Simulation summary

orthorhombic TaOF3 in Cmcm, orthorhombic was studied in DFT-HSE06, where its calculated VBM–CBM gap equals 4.85 eV.

cubic La4In3Te in Pm-3m, cubic was studied in DFT-r2SCAN, where its calculated VBM–CBM gap equals 0.00 eV.

monoclinic CaLaI5 in P2/m, monoclinic was studied in DFT-HSE06, where its calculated VBM–CBM gap equals 2.59 eV.

hexagonal LaRhAs in P63/mmc, hexagonal was studied in DFT-r2SCAN, where its calculated VBM–CBM gap equals 0.00 eV.